{"formula": "VCl3", "sg": "R-3, no. 148", "case": "2D slab, 2-layer", "xc": "LDA", "electronic density of states near the Fermi level (within about 0.2 eV) [states/eV per atom]": 0.978, "spin polarization near the Fermi level [%]": 100, "maximum spin magnetic moment on a single atom [μ_B]": 1.808}